First-principles data

r²SCAN+rVV10 gives the Ni₂Sn (213̄0) surface [P6₃/mmc, No. 194] (no spin) a surface energy γ of 1.6 J/m². r2SCAN meta-GGA predicts that the Mg₄Ga₈Sn₃SiN₁₆ (101) surface [I4̄m2, No. 119] (remark: may be polar) has a surface energy γ of 2.2 J/m². r²SCAN+rVV10 gives the AsTeSe₄ (110) surface [C2/m, No. 12] a surface energy γ of 0.2 J/m². r2SCAN meta-GGA predicts that the YRu₂Si₂ (001) surface [I4/mmm, No. 139] has a surface energy γ of 1.6 J/m². r2SCAN meta-GGA predicts that the LiPdCu (103) surface [P4mm, No. 99] has a surface energy γ of 1.2 J/m². r2SCAN meta-GGA gives the Sr₁₆Ge₁₅SiO₄₈ (100) surface [Fm3̄m, No. 225] a surface energy γ of 1.2 J/m². r2SCAN meta-GGA predicts that the (120) surface of Ti4V3Mn5 [Amm2] has a surface energy γ of 2.3 J/m². r2SCAN meta-GGA predicts that the LaMg₄Al₂ (151) surface [Cmmm, No. 65] has a surface energy γ of 1.0 J/m². r²SCAN+rVV10 predicts that the Pd₂Te (001) surface [Pnma, No. 62] has a surface energy γ of 0.8 J/m². r²SCAN+rVV10 predicts that the BeGeSb₂ (110) surface [I4̄2d, No. 122] has a surface energy γ of 0.9 J/m². r2SCAN meta-GGA gives the Y₅Ir₂O₁₂ (101̄) surface [C2/m, No. 12] a surface energy γ of 1.3 J/m². r²SCAN+D4 predicts that the (0001) surface of 2H-TaS2 [P63/mmc] has a surface energy γ of 0.1 J/m².